Task: estimate the r2SCAN+U result for RbNi3C4O12 (R32).
Answer: site moments (Ni) 1.67 μB

Task: estimate the r²SCAN result for SrCo4Zn8 (I4/mmm).
Answer: site moments (Co) 1.55 μB

Q: What does r2SCAN+U give for CoRbSbF6 (P3)?
A: The site moments (Co) is 2.61 μB.

Task: estimate the r2SCAN+rVV10 result for PaY2Rb2Se6 (C2/m).
Answer: site moments (Pa) 0.97 μB

Task: estimate the r²SCAN result for Y5InGe2 (I4/mcm).
Answer: site moments (In) 0.03 μB

Q: What does r²SCAN give for AlFe6Ge (P4/mmm)?
A: The site moments (Al) is -0.18 μB and the site moments (Ge) is -0.16 μB.

Q: What does r²SCAN give for Pd11V (Cmmm)?
A: The site moments (V) is -0.82 μB.

Task: estimate the r²SCAN result for AuPt6Rh (C2/m).
Answer: site moments (Rh) 1.13 μB and site moments (Au) 0.07 μB

Task: estimate the r2SCAN+U result for PuCaKCl6 (P-31c).
Answer: site moments (Pu) 4.72 μB

Task: estimate the r²SCAN result for Ga3RuNi4Y2 (P-4m2).
Answer: site moments (Ru) -0.22 μB

Q: What does r²SCAN give for AuNi4Sc (F-43m)?
A: The site moments (Sc) is -0.10 μB and the site moments (Ni) is 0.38 μB.

Task: estimate the r²SCAN result for V2NaSe3S (Pm).
Answer: site moments (S) -0.11 μB

Task: estimate the r²SCAN result for Rh5Fe4 (I4/mmm).
Answer: site moments (Fe) 3.25 μB

Q: What does r²SCAN give for Be3Co (I4/mmm)?
A: The site moments (Co) is 1.07 μB.

Task: estimate the r2SCAN+U result for GaIn2CeBr6 (P21/c).
Answer: site moments (Ce) 1.01 μB

Task: estimate the r2SCAN+U result for CrGaInF6 (C2).
Answer: site moments (Cr) 3.14 μB

Task: estimate the r2SCAN+rVV10 result for PuBr3 (C2/m).
Answer: site moments (Pu) 4.80 μB

Q: What does r2SCAN+rVV10 give for Bi2CeK3S6 (C2/m)?
A: The site moments (Ce) is 1.00 μB.

Task: estimate the r²SCAN result for fluorite-type titanium(II) hydride.
Answer: site moments (Ti) 0.14 μB

Task: estimate the r2SCAN+rVV10 result for U2LaRb3Se6 (C2/m).
Answer: site moments (La) 0.05 μB and site moments (U) 2.68 μB

Task: estimate the r²SCAN result for CuIrCo2Hf4 (R-3m).
Answer: site moments (Co) 1.54 μB, site moments (Ir) 0.19 μB and site moments (Cu) -0.06 μB

Q: What does r2SCAN+rVV10 give for Np3CrK4S8 (R-3m)?
A: The site moments (Cr) is 3.27 μB and the site moments (Np) is 3.55 μB.

Q: What does r²SCAN give for Co12Ge4C (P4/mmm)?
A: The site moments (C) is -0.05 μB.

Task: estimate the r2SCAN+U result for CsNpAs2O8 (P-3).
Answer: site moments (Np) 1.86 μB